First-principles data

Within r2SCAN+rVV10, Y6Sb2PTe3 (C2/m) is found to have an elastic constant (C44) of 72.6 GPa, an elastic constant (C55) of 34.8 GPa, an elastic constant (C66) of 31.0 GPa, an elastic constant (C15) of 15.9 GPa, an elastic constant (C25) of -8.9 GPa and an elastic constant (C35) of -6.6 GPa.

the calcium cobalt rhodium oxide Ca2CoRhO6 (P-1) was studied in r2SCAN+U, where its electrons per atom (filled shells, Co 3d) equals 6.8, its band centre from the Fermi level (filled shells, Co 3d) equals -5.17 eV, its electrons per atom (filled shells, Rh 4d) equals 6.7, its band centre from the Fermi level (filled shells, Rh 4d) equals -4.45 eV, its electrons per atom (filled shells, O 2p) equals 5.1 and its band centre from the Fermi level (filled shells, O 2p) equals -3.14 eV.

the silver nickel platinum oxide Ag3Ni2PtO6 (C2/m) was studied in r2SCAN+U, where its mean Bader basin volume (Ag) equals 18.2 Å³, its mean Bader basin volume (Ni) equals 8.4 Å³, its mean Bader basin volume (Pt) equals 12.1 Å³ and its mean Bader basin volume (O) equals 10.7 Å³.

Within r2SCAN, LaGaPoO6 (P-31c) is found to have a distance to the next valence band of 0.00 eV.

Within r2SCAN, the cobalt nickel arsenide CoNiAs (Amm2) is found to have a states at the Fermi level of 0.34 per eV per atom.

the indium tungsten oxide In2WO6 (P2_12_12_1) was studied in r2SCAN, where its computed least direct gap with spin-orbit coupling equals 3.16 eV.

Tl3HgCd2F9 (P-3m1) was studied in r2SCAN, where its computed least direct gap equals 3.71 eV and its computed band gap with spin-orbit coupling equals 3.36 eV.

the indium plutonium oxide InPuO4 (Cmmm) was studied in r2SCAN+U, where its sizes of spin moments (with spin-orbit coupling, Pu) equals 2.59 μB.

Within r2SCAN, the La-Mg-Ag compound La3Mg7Ag2 (R-3m) is found to have a states at the Fermi level of 0.80 per eV per atom.

Within r2SCAN, the Ta-W compound Ta5W (Cmmm) is found to have a computed band gap with spin-orbit coupling of 0.00 eV.

Within HSE06, the cesium cobalt molybdenum oxide CsCoMo2O8 (C2/m) is found to have a computed least direct gap of 3.94 eV and a computed band gap with spin-orbit coupling of 3.91 eV.

the manganese nickel ruthenium germanide MnNiRuGe (F-43m) was studied in r2SCAN, where its unscreened plasma energy of free electrons equals 4.65 eV, its lowest plasmon equals 19.37 eV, its sunlight absorbed by an opaque piece equals 49 %, its daylight through a 10 nm film equals 22 % and its mean interband ε2 from 800 to 2500 nm equals 15.